DFT results

Task: estimate the HSE06 + SOC result for p-type transport in CuInZrS₃ (No. 63).
Answer: thermopower S with 1e+18 carriers/cm³ at 900 K 607 uV/K, thermopower S with 1e+19 carriers/cm³ at 900 K 433 uV/K, thermopower S with 1e+20 carriers/cm³ at 900 K 241 uV/K and thermopower S with 1e+21 carriers/cm³ at 900 K 83 uV/K

Task: estimate the r2SCAN result for CuSCN (P63mc).
Answer: Fröhlich polaron constant α of conduction electrons 1.07, polaronic binding energy of a conduction electron 19 meV, polaronic electron mass 0.94 m_e, Frohlich coupling strength for holes 0.935, binding energy E_pol of a hole polaron 17 meV and hole effective mass including the polaron correction 1.2 m_e